Calculated properties

1. Ce4PdTl12 [Im-3m]: r2SCAN meta-GGA crystal density 11.23 g cm⁻³, decomposition energy ΔEd (compound minus competing phases) 22 meV atom⁻¹, E_coh 3.00 eV atom⁻¹, density of states at the Fermi energy 0.52 per eV per atom
2. CuZn2GaS4 [I-42m]: r2SCAN meta-GGA crystal density 4.27 g cm⁻³, decomposition energy ΔEd (compound minus competing phases) 3 meV atom⁻¹, E_coh 3.53 eV atom⁻¹
3. Tm3W2O3S4Cl3 [P3]: vdW-DF-cx crystal density 6.77 g cm⁻³, decomposition energy ΔEd (compound minus competing phases) 11 meV atom⁻¹
4. Na3BaMgSn [P4/nmm]: r2SCAN meta-GGA crystal density 2.57 g cm⁻³, E_coh 1.99 eV atom⁻¹, density of states at the Fermi energy 0.362 per eV per atom
5. SrIn2Se2 [R-3m]: r²SCAN+rVV10 crystal density 5.43 g cm⁻³, decomposition energy ΔEd (compound minus competing phases) 63 meV atom⁻¹, E_coh 3.68 eV atom⁻¹
6. Mg3Hg3CdPb [R-3m]: DFT (PBEsol) crystal density 9.37 g cm⁻³, density of states at the Fermi energy 0.37 per eV per atom
7. Ra3Au [R-3c]: r2SCAN meta-GGA crystal density 6.17 g cm⁻³, decomposition energy ΔEd (compound minus competing phases) -7 meV atom⁻¹, E_coh 2.36 eV atom⁻¹, density of states at the Fermi energy 0.56 per eV per atom
8. HgTaS2 [Pbcm]: rev-vdW-DF2 crystal density 8.43 g cm⁻³, density of states at the Fermi energy 0.49 per eV per atom
9. NaBa3S3Cl [R3m]: r2SCAN meta-GGA crystal density 3.57 g cm⁻³, decomposition energy ΔEd (compound minus competing phases) 71 meV atom⁻¹, E_coh 4.43 eV atom⁻¹
10. Fe3Rh [Fm-3m]: r2SCAN meta-GGA crystal density 8.92 g cm⁻³, decomposition energy ΔEd (compound minus competing phases) 23 meV atom⁻¹, E_coh 5.00 eV atom⁻¹, density of states at the Fermi energy 0.28 per eV per atom
11. RbAuP [P41212]: r²SCAN+rVV10 crystal density 6.23 g cm⁻³, decomposition energy ΔEd (compound minus competing phases) 83 meV atom⁻¹, E_coh 3.19 eV atom⁻¹
12. Li3NbSe4 [Pmn21]: r²SCAN+rVV10 crystal density 3.59 g cm⁻³, decomposition energy ΔEd (compound minus competing phases) 59 meV atom⁻¹, E_coh 3.94 eV atom⁻¹
13. CsOs2B2 [I4/mmm]: r2SCAN meta-GGA crystal density 8.48 g cm⁻³, decomposition energy ΔEd (compound minus competing phases) 240 meV atom⁻¹, E_coh 5.83 eV atom⁻¹, density of states at the Fermi energy 0.47 per eV per atom
14. RbK3S6 [Cm]: r²SCAN+rVV10 crystal density 2.43 g cm⁻³, decomposition energy ΔEd (compound minus competing phases) -2 meV atom⁻¹, E_coh 3.18 eV atom⁻¹
15. cesium metatitanate (Cs2TiO3) [Cmcm]: r2SCAN meta-GGA crystal density 4.28 g cm⁻³, decomposition energy ΔEd (compound minus competing phases) 13 meV atom⁻¹, E_coh 5.03 eV atom⁻¹
16. MgPd3H [Pm-3m]: r2SCAN meta-GGA crystal density 9.01 g cm⁻³, decomposition energy ΔEd (compound minus competing phases) -24 meV atom⁻¹, E_coh 3.72 eV atom⁻¹, density of states at the Fermi energy 0.65 per eV per atom